Calculated properties

[hybrid DFT (HSE06)] rhombohedral K3WO3F3 in No. 146, Rb dopant on a K site (site 2 of 3), 1-in-12 replacement (remark: doubtful: it includes the strain energy of another functional's geometry): substitution energy E_sub = 0.22 eV
[DFT (r2SCAN)] PtIn2 in Fm-3m, Cu substituting for In, 1 in 16 (remark: doubtful): substitution energy E_sub = 1.19 eV
[vdW-DF3-opt1] Sc4Ag2CuAl in R-3m, Au substituting for Ag, 1 in 8 (remark: doubtful: it includes the strain energy of another functional's geometry): substitution energy E_sub = -1.10 eV
[DFT (r2SCAN)] Nb5Si3 in Fmmm, Mg substituting for Si (9-fold site), 1 in 12: substitution energy E_sub = 3.35 eV
[MACE-MPA-0 (machine-learned potential)] CrNi6Sb in P4/mmm, Mn substituting for Ni (next to 2 Cr, 8 Ni and 2 Sb), 1 in 24: substitution energy E_sub = 0.04 eV
[DFT (r2SCAN)] NbNiSi in P4/nmm, In substituting for Si, 1 in 8: substitution energy E_sub = 3.01 eV
[DFT (r2SCAN)] Al4GaAsSb4 in #160, P substituting for Sb (P_Sb) (site 3 of 4), 1 out of 28: substitution energy E_sub = -0.73 eV
[r²SCAN+D3(BJ)-ATM+SOC] FeSi-type RuSi in P213, Pd substituting for Si, 1 in 16 (remark: doubtful: it includes the strain energy of another functional's geometry): substitution energy E_sub = 3.08 eV
[DFT (PBEsol)] hexagonal YGaO3 in P63cm, Mn substituting for Ga, 1 in 6: substitution energy E_sub = 0.57 eV
[SCAN+rVV10] HfTe5 in #63, Sc substituting for Hf (Sc_Hf), 1 out of 6 (remark: doubtful): substitution energy E_sub = -0.48 eV
[DFT (r2SCAN)] CaBaO2 in #62, Y substituting for Ba (Y_Ba), 1 out of 8: substitution energy E_sub = 0.42 eV
[DFT (PBEsol)] MgO2 in #205, Br substituting for O (Br_O), 1 out of 32: substitution energy E_sub = 3.57 eV
[DFT (r2SCAN)] CuBC4N4 in P-43m, Ti substituting for Cu, 1 in 4: substitution energy E_sub = -0.48 eV
[rVV10] Ge8SSe5Te2 in #6, Ga substituting for Ge (Ga_Ge) (site 6 of 8), 1 out of 16 (remark: doubtful: it relaxed to a cell whose proportions differ from the given one's by over 8%): substitution energy E_sub = 0.21 eV
[DFT-LDA] Bi2AuK5 in #166, Cs substituting for K (Cs_K) (next to 6 Bi and 8 K), 1 out of 20 (remark: doubtful: it includes the strain energy of another functional's geometry): substitution energy E_sub = -0.04 eV
[hybrid DFT (HSE06)] CuAu-type IrNb, Hf substituting for Nb (Hf_Nb), 1 out of 16: substitution energy E_sub = -0.61 eV
[hybrid DFT (HSE06)] Sn2InMg9 in #123, Pb substituting for In (Pb_In), 1 out of 4 (remark: doubtful: it includes the strain energy of another functional's geometry): substitution energy E_sub = 0.01 eV
[DFT-LDA] AuO in #88, S substituting for O (S_O), 1 out of 16 (remark: doubtful: it includes the strain energy of another functional's geometry): substitution energy E_sub = 0.42 eV
[DFT (r2SCAN)] SnGeSi4 in #156, In substituting for Ge (In_Ge) (next to 1 Ge and 3 Si), 1 out of 6: substitution energy E_sub = 0.44 eV
[rVV10] TaSn3S8 in P-3m1, Se substituting for S (site 4 of 4), 1 in 24: substitution energy E_sub = 0.40 eV
[PET-OMat-S (machine-learned potential)] CaBaGeS4 in #11, Br substituting for S (Br_S) (site 1 of 3), 1 out of 16: substitution energy E_sub = 0.19 eV
[DFT (r2SCAN)] TaRe3S4Te4 in R3m, Sb substituting for S (next to 3 Re), 1 in 16: substitution energy E_sub = 1.88 eV
[hybrid DFT (HSE06)] SnIrLa in #157, In substituting for Sn (In_Sn), 1 out of 9: substitution energy E_sub = 0.48 eV
[DFT (r2SCAN)] orthorhombic perovskite ZnGeO3, Ti substituting for Ge (Ti_Ge), 1 out of 8: substitution energy E_sub = -4.66 eV
[PET-OMat-S (machine-learned potential)] perovskite SnSrO3 in #62, Y substituting for Sr (Y_Sr), 1 out of 8: substitution energy E_sub = -1.37 eV
[DFT (r2SCAN)] Al5NbTi2 in #139, Zn substituting for Al (Zn_Al) (next to 8 Al and 4 Nb), 1 out of 25: substitution energy E_sub = 0.12 eV
[DFT-LDA] Sb2AsS2 in #12, Ru substituting for Sb (Ru_Sb) (3-fold site), 1 out of 12 (remark: doubtful: it includes the strain energy of another functional's geometry): substitution energy E_sub = 1.60 eV
[DFT (r2SCAN)] FrCrN2 in Fd-3m, Mo substituting for Cr, 1 in 8 (remark: doubtful): substitution energy E_sub = -0.40 eV
[BEEF-vdW] Pt5Ni3Ge7Si in Pm, As substituting for Ge (site 7 of 7), 1 in 21 (remark: doubtful: it includes the strain energy of another functional's geometry): substitution energy E_sub = 0.30 eV
[DFT (PBEsol)] Mg2IrZn2 in C2/c, In substituting for Zn, 1 in 12: substitution energy E_sub = 0.29 eV
[rev-vdW-DF2] hexagonal MoSi2, Te substituting for Si (Te_Si), 1 out of 18 (remark: doubtful: it includes the strain energy of another functional's geometry): substitution energy E_sub = 4.10 eV
[DFT (PBEsol)] TiSn2O6 in P42/mnm, F substituting for O (site 2 of 2), 1 in 24: substitution energy E_sub = -0.14 eV